Ta-doped WS2 (10^18 cm⁻³) grown at 700 °C with an anion share of 0.1 | VASP (PBEsol with hybrid band edges) (remark: in holes, at the solubility limit) | log10 of the doping limit in cm⁻³: 19.70
diamond (C) synthesized at 1700 °C with boron doping at a level of 10^20.03 cm⁻³ | HSE (25% exact exchange, 33% in cubic BN) defect energies in mass action (remark: in holes, at the solubility limit) | log10 of the doping limit in cm⁻³: 18.43
Be-doped BAs (10^18 cm⁻³) grown at 900 °C with an anion share of 0.7 | Our DFT code (r2SCAN) (remark: in holes, at the solubility limit) | log10 of the doping limit in cm⁻³: 19.52
Ge, doped with 10^19.92 cm⁻³ B and 10^20 cm⁻³ Sn, grown at 900 °C with 10^−6 bar of hydrogen | VASP (PBEsol) (remark: in holes, at the solubility limit) | log10 of the doping limit in cm⁻³: 19.73
BAs with 25% BP, doped with 10^16.7 cm⁻³ Ge, grown at 825 °C with anion share 0 and 10^0 bar of hydrogen, annealed at 600 °C | Our DFT code (r2SCAN) (remark: in holes, at the solubility limit) | log10 of the doping limit in cm⁻³: 17.96
SiGe grown at 700 °C with 5% Ge and Ga doping of 10^20 cm⁻³ | VASP (PBEsol with hybrid band edges) (remark: in holes, at the solubility limit) | log10 of the doping limit in cm⁻³: 19.01
Ge-doped GaSb (10^19.65 cm⁻³) grown at 650 °C with an anion share of 0 | Our DFT code (r2SCAN) (remark: in holes, at the solubility limit) | log10 of the doping limit in cm⁻³: 20.69
beryllium-doped GaP containing 28 mol% GaAs, with a dopant concentration of 10^17 cm⁻³, grown at 900 °C and anion share 0 | Our DFT code (r2SCAN) (remark: in holes, at the solubility limit) | log10 of the doping limit in cm⁻³: 19.55